Simulation summary

CuIn [Pm-3m] by r2SCAN -> ΔH<sub>f</sub> 0.14 eV/atom
cesium hafnium tungsten chloride (Cs<sub>2</sub>HfWCl<sub>6</sub>) [P-3m1, no. 164] by PET-MAD-S 1.6 (machine-learned potential) (remark: without LO-TO splitting) -> highest-frequency Γ mode without LO–TO splitting 286 cm^-1
Al7As6Sb [I-4m2] by PET-OMAD-S (machine-learned potential) -> elastic tensor component C<sub>44</sub> 45.64 GPa
zirconium titanium oxide (ZrTi<sub>3</sub>O<sub>8</sub>) [C222, no. 21], under biaxial strain of +2.4% in the (100) plane by GFN1-xTB (tight binding) -> volume per atom 11.1 Å³/atom